According to B3LYP-D4/C-PCM with 12 explicit outer waters, the aqueous [V(NH₂OH)(H₂O)₅]³⁺ ion (octahedral, triplet, ligand bound by 1 O on N, protonated at amine N; ligand, in any protonation state: hydroxylamine) has a mean bond length from V to the ligand's O on N of 1.910 Å, an average V–OH₂ bond length of 2.051 Å, a no. of H-bonds donated to outer H₂O of 12 and a H-bond count with outer waters (solute as acceptor) of 1.